Calculated properties

orthorhombic F3HSi [Cmc2_1, orthorhombic], under an applied pressure of 6 GPa by HSE06+D3 -> maximum first-shell H–neighbour separation r_max 1.441 angstrom, volume change -31.49 %
CsSnH [Ama2] by HSE06 -> maximum first-shell H–neighbour separation r_max 1.798 angstrom
HBr phase III [Cmc21], at 1.5 GPa by HSE06+D3 -> maximum first-shell H–neighbour separation r_max 1.445 angstrom, volume change -19.09 %
triclinic Au2HPS4 [P1, triclinic], +3% isotropic strain within the (001) plane by r²SCAN -> maximum first-shell H–neighbour separation r_max 1.352 angstrom, perpendicular strain ε⊥ along the (001) normal -1.483 %